Relaxed structures from a DFT study of P on Cl's site in free-standing monolayer ZrNCl (β)

They can include metastable forms and reference structures, such as a clean host or a free molecule. Learned potentials proposed many of the starting structures, and made any amorphous part.

A slab (Cl53N54PZr54, charge -1, net moment 1 μB), relaxed in r2SCAN+rVV10:
162
Lattice="16.2167 9.3627 0 -16.2167 9.3627 0 0 0 22" pbc="T T F"
Cl 0.002 2.08 7.85
Cl -0.001 8.346 7.842
Cl 3.606 8.333 7.849
Cl 10.79 8.312 7.843
Cl -3.612 14.557 7.849
Cl -3.605 2.081 7.859
Cl -9.003 5.202 7.859
Cl -5.401 5.199 7.864
Cl -1.802 5.203 7.859
Cl 1.806 5.206 7.857
Cl 5.4 5.196 7.86
Cl -14.411 8.327 7.871
Cl -10.808 8.321 7.863
Cl -7.205 8.317 7.859
Cl -3.606 8.323 7.854
Cl 7.199 8.321 7.851
Cl -12.615 11.439 7.871
Cl -9.013 11.435 7.86
Cl -5.411 11.437 7.854
Cl 9.008 11.445 7.855
Cl -1.805 11.451 7.851
Cl 1.806 11.459 7.851
Cl 5.409 11.451 7.854
Cl -7.22 14.553 7.851
Cl 0.002 14.571 7.86
Cl 3.609 14.571 7.859
Cl -1.805 17.68 7.857
Zr 1.793 1.045 9.694
Zr -3.583 4.149 9.689
Zr -7.196 4.158 9.673
Zr 0.008 4.171 9.665
Zr 3.588 4.154 9.689
Zr 7.196 4.154 9.669
Zr -12.613 7.289 9.678
Zr -9.005 7.28 9.674
Zr -5.397 7.273 9.673
Zr -1.8 7.289 9.663
Zr 1.803 7.296 9.659
Zr 5.398 7.28 9.665
Zr 8.999 7.277 9.661
Zr 12.602 7.275 9.66
Zr -10.817 10.4 9.679
Zr -7.209 10.396 9.67
Zr -3.605 10.405 9.665
Zr 0 10.415 9.661
Zr 3.605 10.414 9.663
Zr 7.205 10.404 9.665
Zr 10.806 10.398 9.664
Zr 14.411 10.392 9.667
Zr -5.415 13.518 9.663
Zr -1.803 13.532 9.665
Zr 1.802 13.538 9.669
Zr 5.411 13.529 9.67
Zr -0.002 16.662 9.689
N -0.004 0.017 10.127
N -5.397 3.117 10.122
N -1.776 3.106 10.125
N 1.785 3.116 10.127
N -10.805 6.242 10.123
N -7.202 6.239 10.123
N -3.596 6.236 10.121
N 3.599 6.247 10.114
N 7.199 6.237 10.114
N 10.794 6.231 10.109
N 0.003 6.276 10.102
N 12.585 9.344 10.103
N -12.61 9.361 10.134
N -9.007 9.358 10.123
N -5.403 9.357 10.119
N -1.802 9.374 10.112
N 1.803 9.383 10.109
N 5.403 9.366 10.114
N 9 9.358 10.113
N -10.817 12.478 10.124
N -7.215 12.476 10.117
N -3.608 12.485 10.114
N 0 12.493 10.114
N 3.607 12.494 10.117
N 7.214 12.485 10.119
N -1.809 15.606 10.114
N 1.804 15.612 10.123
N -7.198 4.158 11.84
N -3.59 4.153 11.845
N -0.001 4.227 11.809
N 3.61 4.174 11.844
N 7.205 4.16 11.836
N -9.002 7.278 11.841
N -5.398 7.276 11.839
N -1.807 7.296 11.831
N 1.809 7.307 11.823
N 5.406 7.287 11.831
N 9.001 7.279 11.829
N -10.802 10.401 11.843
N -7.204 10.398 11.837
N -3.606 10.405 11.833
N -0.001 10.412 11.829
N 3.607 10.413 11.831
N 7.205 10.404 11.833
N 10.796 10.4 11.832
N 14.358 10.372 11.811
N -5.412 13.516 11.831
N -1.806 13.521 11.832
N 1.802 13.527 11.835
N 5.412 13.523 11.837
N -3.622 16.626 11.824
N -0.007 16.632 11.844
N 3.611 16.638 11.842
N -14.393 10.391 11.867
Zr -5.384 3.118 12.291
Zr -1.728 3.08 12.312
Zr 1.742 3.123 12.35
Zr 5.39 3.125 12.295
Zr -10.809 6.242 12.292
Zr -7.199 6.237 12.291
Zr -3.59 6.225 12.291
Zr 3.6 6.241 12.286
Zr 7.201 6.239 12.284
Zr 10.803 6.235 12.281
Zr 0.004 6.265 12.279
Zr 12.595 9.348 12.28
Zr -12.613 9.363 12.306
Zr -9.009 9.361 12.293
Zr -5.402 9.357 12.288
Zr -1.802 9.369 12.283
Zr 1.803 9.374 12.28
Zr 5.403 9.364 12.283
Zr 9.004 9.36 12.284
Zr -7.214 12.479 12.286
Zr -3.606 12.485 12.283
Zr -0.001 12.491 12.284
Zr 3.605 12.491 12.286
Zr 7.215 12.484 12.288
Zr -1.803 15.609 12.286
Zr 1.792 15.616 12.295
Zr -0.031 0.051 12.351
Cl -9.002 5.196 14.101
Cl -5.4 5.199 14.104
Cl -1.785 5.208 14.101
Cl 5.415 5.215 14.103
Cl 9.006 5.199 14.096
Cl 1.816 5.26 14.093
Cl -10.794 8.313 14.108
Cl -7.199 8.319 14.101
Cl -3.6 8.326 14.098
Cl 0.001 8.344 14.095
Cl 3.608 8.339 14.094
Cl 7.204 8.324 14.095
Cl 10.792 8.31 14.096
Cl -12.571 11.449 14.112
Cl -8.997 11.443 14.101
Cl -5.405 11.441 14.097
Cl -1.804 11.444 14.095
Cl 1.803 11.447 14.095
Cl 5.408 11.444 14.097
Cl 9.008 11.439 14.099
Cl 12.617 11.425 14.102
Cl -0.005 14.548 14.103
Cl -3.616 14.551 14.094
Cl 3.611 14.553 14.101
Cl -1.846 17.642 14.094
Cl 1.82 17.644 14.111
P 0.108 2.015 14.158

A slab (Cl53N54PZr54, charge -1, net moment 3 μB), relaxed in r2SCAN+rVV10:
162
Lattice="16.2167 9.3627 0 -16.2167 9.3627 0 0 0 22" pbc="T T F"
Cl 0 2.08 7.711
Cl -9.009 5.201 7.725
Cl -5.407 5.202 7.724
Cl -1.803 5.206 7.72
Cl 1.803 5.206 7.717
Cl 5.408 5.202 7.723
Cl 9.01 5.201 7.728
Cl -14.411 8.319 7.717
Cl -10.808 8.32 7.724
Cl -7.207 8.323 7.728
Cl -3.604 8.324 7.724
Cl 0 8.325 7.724
Cl 3.605 8.324 7.726
Cl 7.207 8.323 7.725
Cl 10.808 8.32 7.723
Cl -12.608 11.441 7.72
Cl -9.006 11.442 7.724
Cl -5.405 11.443 7.727
Cl -1.802 11.443 7.728
Cl 1.803 11.443 7.725
Cl 5.406 11.443 7.726
Cl 9.007 11.443 7.726
Cl 12.608 11.441 7.717
Cl -3.605 14.562 7.724
Cl 0 14.561 7.724
Cl 3.606 14.562 7.726
Cl -1.805 17.681 7.72
Zr -1.804 1.041 9.527
Zr -7.208 4.163 9.541
Zr -3.605 4.159 9.537
Zr 0.003 4.162 9.527
Zr 3.604 4.164 9.537
Zr 7.206 4.159 9.541
Zr -12.612 7.283 9.538
Zr -9.01 7.28 9.542
Zr -5.403 7.281 9.541
Zr -1.803 7.285 9.539
Zr 1.801 7.281 9.538
Zr 5.408 7.281 9.54
Zr 9.009 7.284 9.541
Zr 12.611 7.279 9.538
Zr -14.414 10.4 9.527
Zr -10.807 10.402 9.538
Zr -7.207 10.405 9.542
Zr -3.605 10.401 9.542
Zr 0.003 10.402 9.542
Zr 3.604 10.405 9.542
Zr 7.206 10.401 9.542
Zr 10.813 10.402 9.538
Zr -5.403 13.523 9.542
Zr -1.802 13.526 9.541
Zr 1.801 13.522 9.541
Zr 5.409 13.523 9.542
Zr 0.003 16.643 9.537
N -0.005 0.001 9.971
N -1.797 3.124 9.971
N 1.804 3.115 9.971
N 5.401 3.118 9.984
N -7.206 6.247 9.988
N -3.599 6.238 9.984
N -0.005 6.241 9.982
N 3.605 6.247 9.984
N 7.212 6.238 9.987
N 10.806 6.24 9.988
N -12.611 9.367 9.982
N -9.005 9.359 9.988
N -5.41 9.361 9.989
N -1.8 9.368 9.988
N 1.807 9.358 9.988
N 5.4 9.361 9.989
N 9.011 9.368 9.988
N 12.616 9.358 9.982
N -7.206 12.489 9.989
N -3.599 12.479 9.989
N -0.005 12.481 9.987
N 3.605 12.489 9.989
N 7.212 12.479 9.989
N 10.806 12.481 9.984
N -1.801 15.61 9.984
N 1.807 15.6 9.984
N 5.4 15.602 9.988
N -3.597 4.163 11.702
N -0.004 4.166 11.697
N 3.603 4.154 11.701
N 7.21 4.164 11.707
N -9.005 7.286 11.708
N -5.409 7.282 11.707
N -1.8 7.275 11.707
N 1.806 7.284 11.707
N 5.399 7.282 11.707
N 9.011 7.276 11.708
N 12.619 7.286 11.707
N -14.408 10.404 11.697
N -10.818 10.405 11.707
N -7.206 10.397 11.709
N -3.599 10.407 11.709
N -0.005 10.404 11.708
N 3.605 10.398 11.709
N 7.212 10.406 11.709
N 10.808 10.405 11.707
N 14.413 10.396 11.697
N -5.411 13.525 11.709
N -1.799 13.52 11.707
N 1.806 13.529 11.707
N 5.401 13.525 11.709
N 9.013 13.518 11.707
N -0.005 16.649 11.701
N 3.604 16.64 11.707
Zr 0.002 0.02 12.14
Zr -1.785 3.108 12.14
Zr 1.784 3.112 12.14
Zr 0.003 6.244 12.15
Zr -12.611 9.359 12.15
Zr 12.61 9.363 12.15
Zr -5.398 3.123 12.151
Zr 5.403 3.123 12.151
Zr -10.809 6.242 12.155
Zr -7.207 6.239 12.154
Zr -3.604 6.238 12.151
Zr 3.603 6.234 12.151
Zr 7.205 6.243 12.154
Zr 10.814 6.242 12.155
Zr -9.011 9.364 12.155
Zr -5.402 9.362 12.155
Zr -1.802 9.359 12.155
Zr 1.801 9.364 12.155
Zr 5.408 9.362 12.155
Zr 9.009 9.36 12.155
Zr -7.209 12.481 12.155
Zr -3.604 12.486 12.155
Zr 0.003 12.485 12.154
Zr 3.603 12.482 12.155
Zr 7.207 12.485 12.155
Zr -1.798 15.605 12.151
Zr 1.797 15.609 12.151
Cl -3.584 2.076 13.97
Cl 3.585 2.076 13.968
Cl -9.008 5.201 13.971
Cl -5.4 5.198 13.969
Cl -1.789 5.186 13.968
Cl 1.79 5.186 13.97
Cl 5.401 5.198 13.968
Cl 9.008 5.201 13.968
Cl -14.421 8.34 13.97
Cl -10.812 8.323 13.969
Cl -7.206 8.321 13.968
Cl -3.601 8.318 13.97
Cl 0.001 8.32 13.969
Cl 3.602 8.318 13.967
Cl 7.207 8.321 13.971
Cl 10.813 8.323 13.969
Cl 14.421 8.341 13.968
Cl -9.013 11.443 13.97
Cl -5.405 11.443 13.97
Cl -1.801 11.444 13.968
Cl 1.802 11.444 13.971
Cl 5.406 11.443 13.97
Cl 9.014 11.443 13.967
Cl -3.601 14.568 13.97
Cl 0.001 14.57 13.968
Cl 3.602 14.568 13.967
P 0 2.08 14.289

A slab (Cl53N54PZr54, charge -2), relaxed in r2SCAN+rVV10:
162
Lattice="16.2167 9.3627 0 -16.2167 9.3627 0 0 0 22" pbc="T T F"
Cl 0 2.08 7.862
Cl -5.397 5.197 7.882
Cl -1.802 5.207 7.886
Cl 1.802 5.207 7.886
Cl 5.397 5.197 7.882
Cl -14.41 8.32 7.886
Cl -10.783 8.306 7.859
Cl -7.192 8.316 7.868
Cl -3.601 8.329 7.869
Cl 3.602 8.329 7.869
Cl 7.192 8.316 7.868
Cl 10.783 8.306 7.859
Cl 14.411 8.319 7.886
Cl 0 8.355 7.859
Cl -12.608 11.441 7.886
Cl -9.004 11.438 7.869
Cl -5.405 11.443 7.868
Cl 5.406 11.443 7.868
Cl 9.004 11.438 7.869
Cl 12.608 11.441 7.886
Cl -1.804 11.46 7.868
Cl 1.804 11.46 7.868
Cl -7.221 14.554 7.868
Cl -3.611 14.563 7.869
Cl 0 14.574 7.882
Cl 3.611 14.563 7.869
Cl 7.221 14.554 7.868
Zr -1.801 1.041 9.716
Zr 1.801 1.041 9.716
Zr -3.571 4.142 9.734
Zr 3.57 4.142 9.734
Zr -7.189 4.153 9.696
Zr 0 4.16 9.717
Zr 7.189 4.153 9.696
Zr -12.603 7.281 9.691
Zr -8.996 7.275 9.688
Zr -5.389 7.271 9.696
Zr -1.798 7.291 9.691
Zr 1.798 7.291 9.692
Zr 5.389 7.271 9.696
Zr 8.996 7.274 9.688
Zr 12.603 7.281 9.691
Zr -10.805 10.395 9.692
Zr -7.202 10.396 9.69
Zr -3.601 10.411 9.69
Zr 0 10.418 9.688
Zr 3.601 10.411 9.69
Zr 7.202 10.396 9.69
Zr 10.805 10.395 9.691
Zr -5.414 13.522 9.69
Zr -1.8 13.544 9.696
Zr 1.8 13.544 9.695
Zr 5.414 13.522 9.69
Zr 0 16.683 9.734
N -10.792 6.232 10.133
N -7.195 6.235 10.138
N -3.592 6.241 10.144
N 3.592 6.241 10.144
N 7.195 6.235 10.138
N 10.792 6.232 10.133
N 0 6.288 10.128
N -12.573 9.339 10.128
N 12.573 9.34 10.127
N -8.991 9.351 10.134
N -5.397 9.359 10.137
N -1.801 9.384 10.133
N 1.801 9.384 10.133
N 5.397 9.359 10.137
N 8.991 9.351 10.133
N -10.818 12.474 10.144
N -7.215 12.478 10.137
N -3.605 12.493 10.137
N 0 12.498 10.138
N 3.605 12.493 10.137
N 7.215 12.478 10.137
N 10.818 12.474 10.144
N -1.806 15.615 10.143
N 1.806 15.615 10.143
N 0 0.032 10.16
N -1.775 3.105 10.16
N 1.775 3.105 10.16
N 0 4.252 11.846
N -14.336 10.358 11.847
N 14.336 10.357 11.846
N -7.205 4.158 11.861
N -3.613 4.167 11.881
N 3.613 4.167 11.881
N 7.205 4.158 11.861
N -8.997 7.275 11.856
N -5.401 7.281 11.861
N -1.812 7.31 11.856
N 1.812 7.31 11.856
N 5.402 7.281 11.861
N 8.997 7.275 11.856
N -10.782 10.398 11.856
N -7.198 10.4 11.857
N -3.606 10.412 11.857
N 0 10.417 11.856
N 3.606 10.412 11.857
N 7.199 10.4 11.857
N 10.782 10.398 11.856
N -5.412 13.518 11.857
N -1.803 13.528 11.861
N 1.803 13.528 11.861
N 5.412 13.518 11.857
N -3.623 16.622 11.856
N 0 16.635 11.881
N 3.623 16.622 11.856
Zr -5.384 3.12 12.317
Zr 5.384 3.12 12.317
Zr -10.804 6.238 12.306
Zr -7.196 6.236 12.308
Zr -3.592 6.224 12.317
Zr 3.592 6.224 12.317
Zr 7.196 6.235 12.308
Zr 10.804 6.238 12.306
Zr 0 6.262 12.308
Zr -12.595 9.352 12.308
Zr -9.002 9.358 12.306
Zr -5.399 9.359 12.307
Zr -1.801 9.371 12.306
Zr 1.801 9.371 12.306
Zr 5.399 9.359 12.307
Zr 9.002 9.358 12.306
Zr 12.595 9.352 12.308
Zr -7.215 12.48 12.307
Zr -3.604 12.492 12.307
Zr 0 12.496 12.308
Zr 3.604 12.492 12.307
Zr 7.215 12.48 12.307
Zr -1.792 15.624 12.317
Zr 1.792 15.624 12.317
Zr 0 0.109 12.43
Zr -1.708 3.066 12.43
Zr 1.707 3.066 12.431
P 0 2.081 14.09
Cl -5.422 5.211 14.141
Cl 5.422 5.211 14.141
Cl -1.818 5.263 14.14
Cl 1.818 5.263 14.139
Cl -10.779 8.304 14.13
Cl -7.2 8.322 14.127
Cl -3.61 8.343 14.13
Cl 3.61 8.343 14.129
Cl 7.2 8.322 14.127
Cl 10.78 8.304 14.131
Cl 0 8.36 14.13
Cl -12.552 11.427 14.139
Cl -8.989 11.438 14.13
Cl -5.406 11.443 14.126
Cl 5.406 11.443 14.125
Cl 8.989 11.438 14.129
Cl 12.552 11.427 14.139
Cl -1.805 11.45 14.127
Cl 1.805 11.45 14.127
Cl -3.618 14.549 14.129
Cl 0 14.546 14.141
Cl 3.618 14.549 14.129
Cl -7.211 14.558 14.127
Cl 7.212 14.558 14.127
Cl -1.847 17.641 14.14
Cl 1.847 17.64 14.139

A slab (Cl53N54PZr54, charge -2, net moment 2 μB), relaxed in r2SCAN+rVV10:
162
Lattice="16.2167 9.3627 0 -16.2167 9.3627 0 0 0 22" pbc="T T F"
Cl -3.605 2.081 7.845
Cl 0.001 2.081 7.838
Cl -9.004 5.202 7.844
Cl -1.803 5.202 7.846
Cl 1.804 5.206 7.843
Cl 5.4 5.197 7.848
Cl -10.809 8.321 7.849
Cl -7.206 8.318 7.845
Cl -3.606 8.322 7.84
Cl -0.001 8.344 7.831
Cl 3.605 8.331 7.836
Cl 7.199 8.321 7.837
Cl 10.792 8.313 7.832
Cl -9.014 11.437 7.845
Cl -5.41 11.438 7.841
Cl 9.009 11.445 7.842
Cl -1.805 11.451 7.838
Cl 1.805 11.459 7.837
Cl 5.408 11.45 7.841
Cl -7.219 14.555 7.838
Cl -3.611 14.559 7.835
Cl 0.001 14.571 7.848
Cl 3.608 14.572 7.846
Cl -1.805 17.681 7.844
Cl 3.6 2.077 7.858
Cl -5.401 5.199 7.851
Cl -14.413 8.327 7.856
Zr 1.793 1.044 9.693
Zr -3.583 4.148 9.687
Zr -7.199 4.159 9.672
Zr 0.008 4.17 9.667
Zr 3.585 4.154 9.689
Zr -12.616 7.288 9.677
Zr -9.005 7.278 9.672
Zr -5.396 7.276 9.672
Zr -1.802 7.289 9.663
Zr 1.803 7.293 9.659
Zr 5.399 7.281 9.665
Zr 8.997 7.278 9.662
Zr -10.816 10.402 9.677
Zr -7.212 10.397 9.669
Zr -3.604 10.403 9.665
Zr 0 10.416 9.661
Zr 3.602 10.414 9.663
Zr 7.206 10.401 9.665
Zr 10.808 10.4 9.663
Zr 14.41 10.393 9.668
Zr -9.02 13.516 9.669
Zr -5.413 13.521 9.663
Zr -1.806 13.532 9.665
Zr 1.802 13.535 9.669
Zr 5.412 13.531 9.669
Zr -3.613 16.636 9.66
Zr -0.001 16.664 9.689
N -0.006 0.021 10.121
N -5.399 3.122 10.113
N -1.774 3.107 10.118
N 1.783 3.112 10.121
N 5.397 3.121 10.116
N -10.809 6.247 10.114
N -7.197 6.239 10.114
N -3.599 6.232 10.113
N 3.603 6.246 10.107
N 7.197 6.233 10.107
N 10.794 6.237 10.101
N 0 6.276 10.096
N 12.586 9.342 10.097
N -12.606 9.361 10.124
N -9.011 9.354 10.114
N -5.406 9.363 10.11
N -1.797 9.372 10.105
N 1.8 9.376 10.101
N 5.399 9.37 10.106
N 9.006 9.358 10.105
N -7.21 12.476 10.109
N -3.611 12.481 10.106
N -0.003 12.497 10.106
N 3.612 12.494 10.109
N 7.21 12.48 10.111
N -1.803 15.607 10.107
N 1.8 15.608 10.116
N -7.193 4.158 11.838
N -3.591 4.156 11.843
N -0.004 4.22 11.81
N 3.611 4.172 11.844
N 7.201 4.164 11.835
N -12.603 7.276 11.84
N -9.006 7.283 11.838
N -5.4 7.271 11.837
N -1.802 7.295 11.831
N 1.805 7.309 11.823
N 5.402 7.282 11.831
N 9.006 7.28 11.828
N 12.594 7.269 11.824
N -10.805 10.397 11.841
N -7.2 10.399 11.835
N -3.609 10.409 11.832
N -0.004 10.407 11.828
N 3.611 10.412 11.829
N 7.202 10.408 11.832
N 10.796 10.397 11.831
N 14.363 10.376 11.812
N -5.414 13.513 11.83
N -1.801 13.523 11.831
N 1.799 13.531 11.835
N 5.409 13.52 11.835
N -0.009 16.633 11.844
N -14.395 10.393 11.864
Zr -0.027 0.05 12.344
Zr -5.385 3.117 12.282
Zr -1.735 3.082 12.304
Zr 1.743 3.122 12.344
Zr 5.392 3.123 12.286
Zr -10.808 6.241 12.282
Zr -7.202 6.237 12.281
Zr -3.591 6.227 12.281
Zr 3.597 6.24 12.278
Zr 7.201 6.241 12.275
Zr 0.004 6.263 12.271
Zr -12.614 9.362 12.296
Zr -9.008 9.363 12.282
Zr -5.401 9.356 12.278
Zr -1.804 9.368 12.274
Zr 1.803 9.375 12.271
Zr 5.404 9.363 12.274
Zr 9.002 9.36 12.275
Zr 12.596 9.351 12.273
Zr -7.216 12.48 12.277
Zr -3.605 12.487 12.274
Zr 0 12.489 12.275
Zr 3.602 12.49 12.277
Zr 7.214 12.486 12.278
Zr -5.413 15.597 12.272
Zr -1.804 15.61 12.279
Zr 1.793 15.617 12.286
Cl -9.003 5.197 14.105
Cl -5.401 5.199 14.106
Cl -1.786 5.208 14.105
Cl 5.415 5.214 14.106
Cl 9.006 5.199 14.099
Cl 1.817 5.263 14.098
Cl -10.795 8.313 14.11
Cl -7.2 8.319 14.104
Cl -3.602 8.326 14.102
Cl 0 8.345 14.098
Cl 3.608 8.339 14.097
Cl 7.204 8.324 14.1
Cl 10.792 8.311 14.098
Cl -12.57 11.446 14.116
Cl -8.997 11.443 14.105
Cl -5.405 11.441 14.098
Cl -1.805 11.445 14.098
Cl 1.803 11.447 14.1
Cl 5.408 11.444 14.099
Cl 9.007 11.44 14.102
Cl 12.615 11.427 14.107
Cl -0.006 14.549 14.106
Cl -3.616 14.552 14.098
Cl 3.61 14.554 14.104
Cl -1.847 17.642 14.099
Cl 1.82 17.646 14.116
P 0.11 2.02 14.169

A slab (Cl53N54PZr54, charge +2), relaxed in HSE06:
162
Lattice="16.2183 9.3637 0 -16.2183 9.3637 0 0 0 22" pbc="T T F"
Cl -0.038 2.103 7.848
Cl 3.602 2.079 7.847
Cl -14.415 8.326 7.846
Cl -3.561 2.075 7.905
Cl 1.801 5.12 7.929
Cl -9.045 5.244 7.881
Cl -5.411 5.205 7.87
Cl -1.775 5.167 7.905
Cl 5.395 5.172 7.882
Cl -7.261 8.332 7.881
Cl -3.608 8.303 7.868
Cl 0.007 8.269 7.884
Cl 3.603 8.307 7.865
Cl 7.226 8.325 7.859
Cl 10.862 8.344 7.883
Cl 14.487 8.365 7.928
Cl -9.057 11.432 7.898
Cl -5.422 11.434 7.861
Cl -1.795 11.428 7.859
Cl 1.805 11.442 7.863
Cl 5.407 11.463 7.861
Cl 9.025 11.458 7.868
Cl -7.205 14.564 7.863
Cl -3.59 14.574 7.865
Cl 0.021 14.59 7.882
Cl 3.591 14.612 7.898
Cl -10.937 8.395 7.959
Zr 1.768 1.06 9.459
Zr 5.425 7.298 9.641
Zr 9.022 7.288 9.647
Zr -3.611 10.388 9.64
Zr 0.001 10.391 9.648
Zr 3.612 10.403 9.641
Zr 7.218 10.418 9.64
Zr -5.401 13.519 9.641
Zr -1.805 13.501 9.641
Zr -1.78 1.037 9.726
Zr 0.014 4.143 9.726
Zr -7.22 4.173 9.653
Zr -3.624 4.173 9.652
Zr 3.636 4.173 9.686
Zr -12.646 7.316 9.735
Zr -9.032 7.296 9.683
Zr -5.422 7.288 9.653
Zr -1.802 7.268 9.667
Zr 1.808 7.279 9.673
Zr -10.857 10.415 9.735
Zr -7.226 10.405 9.657
Zr 10.825 10.411 9.667
Zr -8.994 13.526 9.654
Zr 1.809 13.511 9.654
Zr 5.396 13.541 9.657
Zr -3.597 16.643 9.672
Zr 0.006 16.613 9.686
N -5.411 3.127 10.113
N -3.611 6.244 10.113
N 7.219 6.242 10.101
N -10.85 6.272 10.141
N -7.229 6.254 10.115
N 3.618 6.253 10.111
N -1.802 9.345 10.103
N -9.054 9.382 10.141
N -5.423 9.36 10.101
N 1.807 9.356 10.103
N 5.419 9.375 10.091
N 9.026 9.373 10.103
N -10.809 12.469 10.144
N -7.208 12.482 10.104
N -3.608 12.468 10.091
N 0.006 12.475 10.101
N 3.607 12.486 10.104
N 7.203 12.501 10.101
N -5.397 15.605 10.103
N -1.804 15.589 10.111
N 1.817 15.611 10.144
N 1.827 3.022 10.211
N -1.797 3.118 10.153
N 0.008 6.196 10.154
N -16.12 9.391 10.21
N 12.658 9.379 10.153
N -12.815 9.48 10.289
N -7.213 4.169 11.807
N -3.628 4.176 11.807
N 3.689 4.235 11.832
N -9.02 7.288 11.831
N -5.415 7.283 11.807
N -1.802 7.273 11.821
N 1.806 7.288 11.819
N 5.435 7.31 11.795
N 9.021 7.291 11.799
N -7.215 10.401 11.808
N -3.61 10.387 11.793
N -0.002 10.391 11.799
N 3.612 10.403 11.794
N 7.22 10.417 11.793
N 10.821 10.409 11.821
N -8.993 13.532 11.809
N -5.401 13.519 11.794
N -1.812 13.487 11.795
N 1.805 13.507 11.809
N 5.405 13.533 11.808
N -0.021 16.536 11.831
N -3.606 16.641 11.819
N -1.785 1.049 11.916
N 0.001 4.142 11.917
N -12.611 7.329 11.873
N -10.85 10.378 11.873
Zr -1.876 3.163 12.249
Zr 5.424 9.386 12.248
Zr -3.614 12.458 12.248
Zr 1.9 3.338 12.339
Zr -7.213 6.245 12.267
Zr -3.623 6.261 12.267
Zr -0.006 6.276 12.302
Zr 3.652 6.315 12.271
Zr 7.229 6.258 12.255
Zr -9 9.362 12.286
Zr -5.412 9.362 12.255
Zr -1.808 9.363 12.256
Zr 1.809 9.373 12.255
Zr 9.008 9.369 12.255
Zr 12.582 9.352 12.302
Zr -10.757 12.511 12.298
Zr -7.191 12.484 12.258
Zr -0.003 12.459 12.255
Zr 3.613 12.471 12.258
Zr 7.206 12.49 12.255
Zr 10.786 12.492 12.267
Zr -1.841 15.529 12.271
Zr 1.807 15.545 12.298
Zr -5.411 15.596 12.255
Zr 5.413 15.598 12.286
Zr -0.139 18.535 12.339
Zr -12.594 9.352 12.4
N 1.483 1.224 12.552
P 0.72 1.664 13.948
Cl -3.609 8.32 14.048
Cl 3.627 8.349 14.049
Cl 7.223 8.339 14.04
Cl -5.404 11.437 14.042
Cl -1.808 11.424 14.04
Cl 1.805 11.431 14.042
Cl 5.414 11.446 14.042
Cl 9.011 11.451 14.048
Cl -3.615 14.533 14.049
Cl -7.195 14.57 14.042
Cl -3.582 2.097 14.078
Cl -5.41 5.204 14.052
Cl -1.806 5.175 14.078
Cl 5.451 5.244 14.062
Cl 1.848 5.288 14.106
Cl -10.812 8.323 14.104
Cl -7.207 8.325 14.057
Cl -0.002 8.33 14.058
Cl 10.806 8.322 14.058
Cl -8.982 11.453 14.059
Cl -0.014 14.506 14.062
Cl 3.61 14.537 14.059
Cl 7.207 14.564 14.057
Cl -1.854 17.604 14.105
Cl -12.454 11.516 14.153
Cl 1.821 17.513 14.154
